Formula, Case, Functional, Remark, net Ir GPC at 100 °C [atoms/nm²]
"Ir(CH2CHCH2)(CO)3 + HI + H2 thermal ALD of Ir on an Ir(111) substrate, reactants dosed in the order listed", "doses: 10 Pa for 2 s then 100 Pa for 10 s then 100 Pa for 10 s, with 5 s purges", a mean-field microkinetic model on RPBE//rev-vdW-DF2 (worse than guessing on published processes), "this model missed its lab check; the model has no sink for the precursor's carbon, so any that stays limits growth; no growth of Ir; that may be false, as this functional puts deposition too far uphill", 0.00